Simulation summary

DD-PBE0 on HSE06 geometries gives a defect pair of Li at an interstitial site and Sc substituting for Hf (Li_i–Sc_Hf) in monoclinic hafnium(IV) oxide (space group P21/c) (charge +1, spin 1/2, about C1 symmetry, nucleus: O with 1 Li at 2.07 Å, 2 Hf at 2.08 to 2.16 Å and 1 Sc at 2.10 Å, 2.62 Å from the atom with the most spin) an isotropic ¹⁷O hyperfine coupling a of -15.0 MHz, an axial ¹⁷O hyperfine coupling b (A∥ = a + 2b) of -14.8 MHz, a quadrupole coupling eQVzz/h of ¹⁷O of -2.15 MHz and a net spin on the atom (in its Voronoi cell) of 0.089 electrons.